## ScZrNiRu (space group F-43m)
DFT-r2SCAN results
formation energy: -0.5 eV/atom

## MgRh$_{5}$ (space group No. 65)
DFT-r2SCAN results
formation energy: -0.1 eV/atom

## Br$_{7}$Ga$_{3}$Hf (space group No. 8)
r2SCAN+rVV10 results
formation energy: -1.0 eV/atom

## AlTaZr (space group No. 74)
DFT-r2SCAN results
formation energy: -0.3 eV/atom

## Ba$_{4}$NSb$_{2}$ (space group No. 139)
r2SCAN+rVV10 results
formation energy: -1.1 eV/atom

## BaPtS$_{6}$ (space group No. 2)
r2SCAN+rVV10 results
formation energy: -0.7 eV/atom

## Cs2TcBrCl5 (space group I4mm)
r2SCAN+rVV10 results
formation energy: -1.7 eV/atom

## B2 AsPu
DFT-r2SCAN results
formation energy: -1.2 eV/atom

## Ba2TaMoN5 (space group Cmc21)
DFT-r2SCAN results
formation energy: -1.0 eV/atom

## LiSe$_{3}$Ta (space group No. 5)
DFT-r2SCAN results
formation energy: -1.0 eV/atom

## AlPdPt$_{2}$Ti$_{3}$Zn$_{2}$ (space group No. 38)
DFT-r2SCAN results
formation energy: -0.8 eV/atom

## Rb2YScSe4 (space group P2/m)
r2SCAN+rVV10 results
formation energy: -1.9 eV/atom